First-principles data

Formula	Symmetry	System	Method	Average volume per atom [Å3/atom]
Sr2HfTiO6	P4/mmm	-1.5% uniaxial strain along [100]	CHGNet 0.3.0+D3(BJ) (machine-learned potential)	13
In2Ga3P2As3	Imm2	-	PBEsol	24
Pb₄S₂SeTe	P3m1	-	PET-OMat-S (machine-learned potential)	38
ScInSiGeO₇	P1	-	MACE-MPA-0 (machine-learned potential)	13